| compound | system | functional | remark | In 3d binding energy relative to the average for indium in the defect-free film [eV] |
|---|---|---|---|---|
| low-density a-InGaZnO4 model with ρ = 5.53 g·cm⁻³ | In atom (with a share of the trapped electrons; neighbours O at 2.16, 2.19 and 2.21 Å; nearest metal Zn at 2.99 Å; 2.16 Å from the defect) at an O vacancy holding one H (charge -1; as H on metal; the missing O was bonded to 1 In, 1 Ga and 2 Zn; nearest metals Ga at 1.9 Å, Zn at 2.0 Å, In at 2.2 Å, Zn at 2.7 Å and Ga at 3.5 Å) | HSE06 ΔSCF on r2SCAN geometries | not checked against measurements; a learned potential made the glass; it may ionize in a larger cell; metals trap two of the electrons, and in HSE06 such forms are almost never as stable as charge +1; without the cell's charged background, about 0.2 eV higher per unit of positive charge | -1.17 |